Formula & Space group & Case & Functional & Remark & Result \\
\hline
Y$_{3}$P$_{2}$S & Immm & - & r2SCAN & - & formation energy per atom -2.08 eV atom⁻¹ \\
LaMg$_{2}$ZnP$_{3}$(10-10) surface & P6$_{3}$/mmc & - & r2SCAN & - & IP 4.53 eV \\
AlTi4N3 & P63/mmc & (10-10) surface & r2SCAN & - & electron work function 3.48 eV \\
ordered CdSn$_{0.5}$Ge$_{0.5}$As$_{2}$ & I-4 & Mg$_{i}$ & a hydrogen-like model (on r2SCAN+rVV10's band mass) & a hydrogen-like estimate & donor ionization energy ΔE$_{D}$ from the conduction band edge 0.00 eV; ionization energy of the deepest defect level, measured from the nearer band edge 0.01 eV \\
CuZn$_{3}$InS$_{5}$ & P1 & - & r2SCAN & no self-trapped carrier was found & energy gain upon hole self-trapping 0.00 eV \\
Sr$_{24}$AlIr$_{7}$O$_{48}$ & P1 & - & r2SCAN & the magnetic order is undecided & highest magnetic moment on any atom 1.17 Bohr magnetons; saturation magnetic polarisation J$_{s}$ 0.00 T; absolute spin polarisation at the Fermi level 0.00 %; energetic preference for ferromagnetism over the lowest-lying alternative ordering -12 meV per magnetic atom \\
TiNb$_{7}$(112) surface & I4/mmm & - & r2SCAN & - & surface formation energy 2.29 J/m² \\
Bi$_{2}$Sn$_{3}$Se$_{6}$ & R-3m & - & r2SCAN+rVV10 & - & net magnetic moment μ 0.00 Bohr magnetons per atom \\
Ni$_{31}$Ir & I4/mmm & - & r2SCAN & - & formation energy per atom 0.00 eV atom⁻¹ \\
La$_{3}$SiCl$_{3}$(110) surface & I4$_{1}$32 & - & r2SCAN & - & electron work function 2.45 eV \\
Mg$_{3}$ZrCu$_{8}$(0001) surface & P3m1 & - & r2SCAN & - & E$_{ads}$ of OH (r2SCAN) -1.38 eV; E$_{ad}$ of Cl using r²SCAN -1.81 eV; E$_{ads}$(Cl) − E$_{ads}$(OH) (r²SCAN) -0.429 eV \\
PdGa8Ge3Br32 & C2/m & - & HSE06+D3 & - & average volume per atom 30.9 Å3/atom \\
BiSc$_{6}$Se$_{4}$ & Cmcm & - & r2SCAN+rVV10 & - & crystal elongation from the Wulff construction 1.24; flatness of the Wulff construction 1.01; relative area of the most exposed facet family in the Wulff construction 51 %; Wulff-averaged surface energy 0.873 J/m²; formation energy of a 5 nm nanoparticle -1.337 eV atom⁻¹; sphericity of the equilibrium crystal shape 0.87 \\
BiScS3 & R3c & - & HSE06 & - & calculated energy gap 2.44 eV \\
Ni$_{4}$GeP & Pnma & - & r2SCAN & - & mass per unit volume 8.23 g/cc; formation energy with respect to competing phases 20 meV atom⁻¹; atomization energy per atom 4.69 eV atom⁻¹; density of states at the Fermi energy 0.40 per eV per atom \\
Bi$_{5}$CuS$_{8}$ & C2 & - & r2SCAN & - & mass per unit volume 6.54 g/cc; formation energy with respect to competing phases 10 meV atom⁻¹; atomization energy per atom 3.16 eV atom⁻¹ \\